formula & system & functional & remark & Ga 2p chemical shift in binding energy, referenced to the average of all Ga sites in the defect-free film [eV] \\
\hline
amorphous In-Ga mixed oxide with a molar In-to-Ga ratio of 2:1 & Ga atom (neighbours O at 1.86, 1.88, 1.91, 1.96 and 2.04 Å; nearest metal In at 2.99 Å; 1.99 Å from the defect) at an O vacancy (charge +2; the missing O was bonded to 2 In and 1 Ga; nearest metals Ga at 2.0 Å, In at 2.0 Å, In at 2.5 Å, In at 3.4 Å and In at 3.4 Å) & HSE06 ΔSCF on r²SCAN geometries & not checked against measurements; a learned potential made the glass; without the cell's charged background, about 0.2 eV higher per unit of positive charge & 0.01 \\